Calculated properties

reaction SiH3CH3(a) → SiH2CH3(a) + H(a) on IrSi(011), Si termination, b < a < c axis convention by RPBE//rev-vdW-DF2 (remark: the saddle has no imaginary mode on a rigid slab; it probably has a faster way to split; the saddle is mainly another motion than the bond's breaking; the reactant is unbound in this method, so this means little) => Ea from the adsorbed reactant 0.10 eV
process e⁻ + IrI(CO)2 → IrI(CO)⁻ + CO (DEA, gas phase) by CCSD(T)//ωB97X-D3(BJ) (remark: not checked against measurements) => thermodynamic energy threshold E_thr at 0 K -0.89 eV
a-InGaZnO4 model prepared by cooling at 270 K/ps, O atom (bonded to 2 In, 1 Ga and 1 Zn; 3.36 Å from the defect) at an O vacancy (charge 0; the missing O was bonded to 2 In and 2 Zn; nearest metals In at 1.4 Å, Zn at 2.0 Å, Zn at 2.0 Å, Zn at 3.3 Å and Ga at 3.3 Å) by HSE06 on r²SCAN geometries (remark: such values missed their lab check; a learned potential made the glass; the structure isn't a minimum in HSE06; includes a lasting rearrangement of the glass) => ¹⁷O quadrupole coupling constant (C_Q) 3.04 MHz
gaseous Ru(C2H4)(CO)2, name: dicarbonyl(ethylene)ruthenium by B2GP-PLYP-D3(BJ)//ωB97X-D3(BJ) (remark: not checked against measurements; an electronic state is unsure) => VEA 0.73 eV
ζ-Nb2O5, H_{O}, occupying 8f with 2 Nb neighbours at an average 1.94 Å by HSE06 (remark: this method missed its lab check on levels) => PL band width W(300 K) for hole capture by the 0 state 0.70 eV
gas-phase reaction SnO(OH)2⁻ → SnO(OH)⁻ + OH by ωB97M-V//ωB97X-D3(BJ) (remark: not checked against measurements) => dissociation energy D_0 2.32 eV
ZB InP, Ir_{In}, spin state with total moment 0 μB for defect charge +2 and 1 μB for defect charge +1 by HSE06 (remark: such values missed their lab check) => E(q = +2, Req of q = +1) − E(q = +2, Req of q = +2) 0.18 eV, Huang–Rhys factor S for relaxation in charge state +2 from the geometry of charge state +1 11, ħω_eff, charge state q = +2, along the +2/+1 configuration coordinate 14 meV, E(q = +1, Req of q = +2) − E(q = +1, Req of q = +1) 0.19 eV, Huang–Rhys factor S for relaxation in charge state +1 from the geometry of charge state +2 11, ħω_eff, charge state q = +1, along the +2/+1 configuration coordinate 15 meV
gaseous GeMe2Br2, name: dibromodimethylgermane by B2GP-PLYP-D3(BJ)//ωB97X-D3(BJ) (remark: not checked against measurements) => ionization energy without geometry relaxation 10.00 eV, adiabatic ionization energy 9.51 eV, AEA 0.86 eV, vertical detachment energy (VDE) of the anion 2.60 eV
ZnSe (F-43m), slip by 1/2[1-10] on (111), in the shuffle set, with 10×10²⁰ free holes per cm³ by LDA on r²SCAN geometries (remark: not checked against measurements) => γus (normal relaxation only) 833 mJ/m²
a-HfO2 slab with 6.7 surface OH per nm², reaction [C6H6N]* + HfCp2Cl2 → Cl* + [C6H6N]Hf(C5H5)2Cl (HfCp2Cl2 = dichlorobis(cyclopentadienyl)hafnium) at a full inhibitor layer of aniline (bound by aniline + OH* → C6H6N* + H2O; 4.2 per nm²), less one molecule per cell,, 1.19 nm² supercell, gas pressure 10 Pa by transition-state theory on ωB97M-V//r²SCAN+rVV10 (remark: not checked against measurements; one patch of a glass that a learned potential made; with estimated vibrations) => EA (Arrhenius) for volatile product desorption at 250 °C 1.39 eV, lg(k_des/s⁻¹) for gaseous product desorption, T = 250 °C 4.5
amorphous-phase Ga2O3, O atom (bonded to 3 Ga; 3.89 Å from the defect) at interstitial H (charge +1; as a hydroxyl; nearest metals Ga at 2.3 Å, Ga at 2.4 Å, Ga at 2.4 Å, Ga at 2.8 Å and Ga at 3.0 Å) by r²SCAN (remark: not checked against measurements; a learned potential made the glass; without the cell's charged background, about 0.2 eV higher per unit of positive charge; with the core hole its sign may differ) => initial-state chemical shift of the O 1s binding energy from its mean in the defect-free film -0.05 eV, change in the atom's initial-state O 1s binding energy on introducing the defect 0.11 eV
sinoite (Si2N2O), In_{i}, in the lowest-energy configuration along its migration path by r²SCAN (remark: not checked against measurements) => charge-state +1 relaxation volume, Fermi level pinned to the valence band edge 13.0 Å^3, trace of the relaxation volume tensor for q = +1, EF at the CBM 23.6 Å^3